{"formula": "In2N4ZnZr", "sg": "Pm", "xc": "DFT (LDA)", "calculated smallest direct gap [eV]": 0.801}
{"formula": "Be2PdO4", "sg": "Cmmm", "xc": "DFT-PBEsol", "lowest optical phonon at the zone centre (negative if imaginary) [cm⁻¹]": -354.6, "mean electronic relative permittivity": 5.865, "long-wavelength refractive index (mean over directions)": 2.422}
{"formula": "Cu2Ga2SeTe3", "sg": "C2", "xc": "DFT-HSE06", "lowest optical phonon at the zone centre (negative if imaginary) [cm⁻¹]": 59.02}
{"formula": "HfNiGe2", "sg": "P4/nmm", "xc": "DFT-PBEsol", "remark": "without LO-TO splitting", "top optical phonon [cm⁻¹]": 268}